Task: estimate the r²SCAN+rVV10 result for the band of the antisymmetric C-H stretch of CH3 bonded to Si (6 modes per cell) at the reacting site before the step O-SiMe3* + InMe3 → O-InMe2* + SiMe4 (earlier: SiMe3(NMe2) binds at O-H and loses NMe2 as HNMe2) on SiO$_{2}$(101) (α-cristobalite, 4.9 single silanols/nm²) (in-plane cell area of 1.6 nm²) (remark: such values missed their lab check in r2SCAN+rVV10).
Answer: intensity-weighted average harmonic wavenumber 3094 cm-1, anharmonicity-corrected wavenumber (Morse model) 2968 cm-1 and ω$_{harm}$ (D in place of H) 2288 cm-1

Task: estimate the r²SCAN+rVV10 result for the band of the Ga-O stretch of OH2 bonded to Ga (mixed with the torsion of OH bonded to Ga; 4 modes per cell) on GaN(0001) with three OH and one H$_{2}$O per four surface Ga atoms (one adsorbate on each) (in-plane cell area of 1.0 nm²) (remark: the slab has an unscreened polarization field).
Answer: intensity-weighted average harmonic wavenumber 476 cm-1 and ω$_{harm}$ (D in place of H) 434 cm-1

Q: What does rev-vdW-DF2 give for the band of the bend of SiH bonded to Ge and two Si (2 modes per cell) at the reacting site after the step SiHCl3(g) → SiCl3* + H* (at the two atoms of one dimer (bare Si and bare Ge)) on clean Si(001)-2×1 (2.4 nm² cell) (remark: the product may have lower forms)?
A: The intensity-weighted average harmonic wavenumber is 589 cm-1.

Task: estimate the r²SCAN+rVV10 result for the band of the scissor of NH2 bonded to Hf and Si (2 modes per cell) at the reacting site after the step N-H* + N-HfCl3* → (N)2HfCl2* + HCl (earlier: HfCl4 binds at N-H and loses Cl as HCl) on β-Si3N4(0001) with 6.0 NH2 and 6.0 NH per nm² (1.5 nm² cell) (remark: such values missed their lab check in r2SCAN+rVV10; the product may have lower forms).
Answer: intensity-weighted average harmonic wavenumber 1558 cm-1 and ω$_{harm}$ (D in place of H) 1154 cm-1

Task: estimate the r²SCAN+rVV10 result for the band of the antisymmetric deformation of CH3 bonded to Al and Ir (the higher in wavenumber of 2 such; one mode per cell) at the reacting site before the step Cl* + AlMe2* → AlMe2Cl (earlier: AlMe2Cl monomer dissociates at its bond to Cl) on pristine Ir(111) slab (in-plane cell area of 1.0 nm²) (remark: such values missed their lab check in r2SCAN+rVV10).
Answer: ω$_{harm}$ 1464 cm-1 and ω$_{harm}$ (D in place of H) 1054 cm-1

Task: estimate the PBEsol at r²SCAN's lattice result for the H-vacancy pair ($\mathrm{H_{i}}$–$\mathrm{V_{O}}$) in cubic scandium oxide (charge +1, C1 symmetry, local vibrational mode: the highest of 3) (remark: the H fills the vacancy).
Answer: harmonic vibrational wavenumber 1097 cm-1

Q: What does rev-vdW-DF2 give for the band of the C-H stretch of CH3 bonded to C (the higher in wavenumber of 2 such; one mode per cell) at the reacting site before the step Et* → CH2=CH2* + H* (earlier: Et is adsorbed alone) on pristine Mo(110) slab (in-plane cell area of 1.1 nm²) (remark: such values missed their lab check in r2SCAN+rVV10)?
A: The ω$_{harm}$ is 2955 cm-1.

Task: estimate the HSE06 at r²SCAN's lattice result for the Si-Ga pair ($\mathrm{Si_{As}}$–$\mathrm{Ga_{As}}$) in cubic gallium arsenide (charge -1, Cs symmetry, local vibrational mode: the 3rd highest of 3) (remark: the structure may be metastable in r2SCAN).
Answer: harmonic vibrational frequency (64-site supercell, single k-point) 321 cm-1

Q: What does r²SCAN give for the H-Si pair ($\mathrm{H_{i}}$–$\mathrm{Si_{As}}$) in cubic boron arsenide (F$\bar{4}$3m, cubic) (charge 0, Cs symmetry, local vibrational mode: the 2nd highest of 9)?
A: The harmonic vibrational wavenumber is 1047 cm-1, the harmonic vibrational frequency (64-site supercell, single k-point) is 1068 cm-1, the ω$_{harm}$ (defect H → D) is 854 cm-1, the harmonic frequency with the defect's ²⁸Si replaced by ³⁰Si is 1045 cm-1 and the harmonic vibrational wavenumber after ¹¹B → ¹⁰B isotope substitution at a site 1.22 Å from the H of the defect is 1059 cm-1.

Q: What does RPBE give for the vacancy-Cl pair ($\mathrm{V_{Se}}$–$\mathrm{Cl_{Se}}$) in 2H-tungsten diselenide (2H polytype, at the measured lattice, charge 0, C1 symmetry, local vibrational mode: the only one) (remark: may lie within the host's longitudinal optical band)?
A: The harmonic vibrational wavenumber is 311 cm-1.

Task: estimate the r²SCAN+rVV10 result for the band of the Hf-O stretch of OH bonded to two Hf (one mode per cell) at the reacting site after the step O-MoF5* + H2O → O-MoF4(OH)* + HF (earlier: MoF6 binds at O-H and loses F as HF) on hydroxylated m-HfO$_{2}$($\bar{1}$11) surface (OH coverage: 2.3 nm⁻² terminal, 2.3 nm⁻² bridging) (in-plane cell area of 1.3 nm²) (remark: such values missed their lab check in r2SCAN+rVV10; other bonds also changed, which the equation doesn't show; the product may have lower forms; less sure, as it couples to atoms that were held).
Answer: ω$_{harm}$ 505 cm-1

Task: estimate the r²SCAN result for a vacancy of As next to interstitial H in zinc-blende AlAs (F-43m) (charge 0, C2v symmetry, local vibrational mode: the 5th highest of 7, mostly of atoms other than the defect's H, in a phonon gap) (remark: its lab check passed, but had no case like this; the cell may be too small; may depend on the cell's size and k-points).
Answer: harmonic vibrational wavenumber 290 cm-1

Task: estimate the r²SCAN+rVV10 result for a gain peak (mostly the C-C stretch of CH bonded to two C) in the infrared difference spectrum (after less before, reacting groups only, field normal to the surface, 20 cm-1 line width) of the step aniline → NHPh* + H* (aniline dissociates at a bond to H) on pristine Co(0001) slab (in-plane cell area of 0.8 nm²) (remark: such values missed their lab check in r2SCAN+rVV10; the product may have lower forms).
Answer: ω$_{harm}$ 1456 cm-1

Task: estimate the rev-vdW-DF2 result for the band of the Si-O stretch of OH bonded to Si (the lower in wavenumber of 2 such; 8 modes per cell) at the reacting site before the step O-H* + MoO2Cl2 → O-MoO2Cl* + HCl on 4H-SiC(0001) with one Si–OH bond at every outermost Si atom (in-plane cell area of 1.0 nm²) (remark: an idealized termination).
Answer: intensity-weighted average harmonic wavenumber 820 cm-1

Task: estimate the PBEsol result for the band of the O-H stretch of OH bonded to Ga and Zn (one mode per cell) at the reacting site after the step O-H* + O-AlCl2* → (O)2AlCl* + HCl (earlier: AlCl3 monomer binds at O-H and loses Cl as HCl) on a-InGaZnO$_{4}$ surface at a coverage of 6.9 OH/nm² (in-plane cell area of 1.2 nm²) (remark: such values missed their lab check in r2SCAN+rVV10; one small patch, and a learned potential made the glass; other bonds also changed, which the equation doesn't show; the product may have lower forms).
Answer: ω$_{harm}$ 3694 cm-1

Task: estimate the r²SCAN result for La on Zr's site next to interstitial H in ZrSiO4 (I41/amd) (charge 0, C1 symmetry, local vibrational mode: the highest of 4, mainly a stretch of O-H) (remark: rough, as the stretch pulls hard on its neighbours).
Answer: harmonic vibrational wavenumber 3265 cm-1, harmonic vibrational frequency (96-site supercell, single k-point) 3157 cm-1, ω$_{harm}$ (defect H → D) 2378 cm-1 and ¹⁸O-labelled mode wavenumber in the harmonic approximation (label replacing one ¹⁶O at 0.99 Å from the H of the defect) 3255 cm-1

Task: estimate the PBEsol result for the band of the in-plane vibration of H bonded to three Ru (the higher in wavenumber of 2 such; one mode per cell) at the reacting site after the step NMe2* → MeN=CH2* + H* (earlier: NMe2 is adsorbed alone) on bare Ru(0001) (1.0 nm² cell) (remark: such values missed their lab check in r2SCAN+rVV10; the product may have lower forms).
Answer: ω$_{harm}$ 874 cm-1

Q: What does PBEsol at r²SCAN's lattice give for the H-La pair ($\mathrm{H_{i}}$–$\mathrm{La_{Zr}}$) in ordered Hf$_{0.5}$Zr$_{0.5}$O$_{2}$ (Pc, monoclinic) (polar orthorhombic phase, Hf and Zr in alternate (001) planes, charge 0, C1 symmetry, local vibrational mode: the highest of 2, mainly a stretch of O-H)?
A: The harmonic vibrational wavenumber is 3361 cm-1.

Q: What does r²SCAN+rVV10 give for a gain peak (mostly the rock of CH3 bonded to N; the highest in wavenumber of 3 such) in the infrared difference spectrum (after less before, reacting groups only, field normal to the surface, 20 cm-1 line width) of the step Hf(NMe2)4 → Hf(NMe2)3* + NMe2* on pristine AlN(10$\bar{1}$0) (in-plane cell area of 0.9 nm²) (remark: the product may have lower forms)?
A: The ω$_{harm}$ is 1275 cm-1.

Q: What does PBEsol give for the band of the Hf-O stretch of O bonded to Al and Hf (mixed with the antisymmetric Al-O stretch of O bonded to three Al and Hf; Al-O stretch of O bonded to three Al and Hf; one mode per cell) at the reacting site after the step HfCl3* → HfCl2* + Cl* (earlier: HfCl4 dissociates at its bond to Cl) on clean α-Al$_{2}$O$_{3}$(0001) surface (in-plane cell area of 1.4 nm²) (remark: such values missed their lab check in r2SCAN+rVV10; other bonds also changed, which the equation doesn't show; the product may have lower forms; less sure, as it couples to atoms that were held)?
A: The ω$_{harm}$ is 661 cm-1.

Q: What does PBEsol give for the C-C pair ($\mathrm{C_{S}}$–$\mathrm{C_{S}}$) in tungstenite (tungsten disulfide) (P6$_{3}$/mmc, hexagonal) (2H polytype, at the measured lattice, charge -2, D3h symmetry, local vibrational mode: the highest of 5, shared by the defect's C and C, 2-fold degenerate)?
A: The harmonic vibrational wavenumber is 712 cm-1.

Q: What does r²SCAN+rVV10 give for the band of the bend of CH bonded to two C and two Ta (mixed with the C-C stretch of CH bonded to two C and Ta; the 5th highest in wavenumber of 9 such; 2 modes per cell) at the reacting site after the step RuCp2 → Ru(C5H5)* + C5H5* on bare Ta(110) (1.2 nm² cell) (remark: such values missed their lab check in r2SCAN+rVV10; the product may have lower forms)?
A: The intensity-weighted average harmonic wavenumber is 960 cm-1.

Q: What does RPBE at r²SCAN's lattice give for Cd on In's site next to interstitial H in zinc-blende InP (F-43m) (charge 0, C3v symmetry, local vibrational mode: the 2nd highest of 3 found about its light atoms, a bend or wag of H across its bond to P, 2-fold degenerate)?
A: The harmonic vibrational frequency (64-site supercell, single k-point) is 455 cm-1.

Task: estimate the PBEsol at r²SCAN's lattice result for the S-Ag pair ($\mathrm{S_{O}}$–$\mathrm{Ag_{Zn}}$) in zincite (zinc oxide) (charge 0, nearly C3v symmetry, local vibrational mode: the 3rd highest of 3, in a phonon gap) (remark: its lab check passed, but had no case like this).
Answer: harmonic vibrational wavenumber 337 cm-1

Q: What does r²SCAN give for Sb on Ge's site next to interstitial O in diamond-cubic Ge (Fd-3m) (at the measured lattice, charge +1, C1 symmetry, local vibrational mode: the 2nd highest of 2)?
A: The harmonic vibrational wavenumber is 442 cm-1, the harmonic vibrational frequency (64-site supercell, single k-point) is 439 cm-1 and the harmonic wavenumber after ¹⁶O → ¹⁸O isotopic substitution of the defect's oxygen is 428 cm-1.